1. amorphous InGaZnO4 (cooled at 3 K/ps), Ga atom (with a share of the trapped electrons; neighbours O at 1.84, 1.89 and 1.99 Å; nearest metal In at 2.81 Å; 1.64 Å from the defect) at an O vacancy (charge 0; the missing O was bonded to 2 In and 1 Ga; nearest metals Ga at 1.6 Å, In at 1.8 Å, In at 2.4 Å, Ga at 3.3 Å and Zn at 3.4 Å): r2SCAN (remark: a learned potential made the glass) increase in s-electron count within the atomic sphere relative to the same atom without the defect 0.09